Within DFT (PBEsol), ScGaN2 (Pmc21) is found to have a density of 4.673 g/cm³, a mean distance to the nearest neighbour of 1.978 Å, a lattice constant a of 3.351 Å, a lattice constant b of 5.921 Å, a lattice constant c of 5.111 Å and a mean distance from Ga to its 4 nearest neighbours of 1.967 Å. Within HSE06 hybrid DFT, Li2Nb2FeRuPb2 (P-4m2) (m/n superlattice, m = 2, n = 2) is found to have a density of 10.43 g/cm³, a mean distance to the nearest neighbour of 2.701 Å, a lattice constant a of 4.420 Å, a lattice constant c of 12.56 Å, a mean distance from Ru to its 8 nearest neighbours of 2.739 Å and a mean distance from Fe to its 8 nearest neighbours of 2.684 Å.